A Hf atom (bonded to 12 C) of intact adsorbed HfCp2Me2 on bare Ru(0001) (coverage 0.99 per nm²) was studied in PBEsol ΔSCF on r2SCAN+rVV10 geometries (remark: its lab check passed, but had no case like this; its calibration, in a metal, may not carry over; at best metastable, as a reacted form is lower; a charge-transfer final state, so the main line may lie higher; less sure for a transition metal in a compound), where its Hf 4f7/2 XPS peak position on a Fermi-referenced binding-energy scale calibrated with one measured line equals 15.57 eV.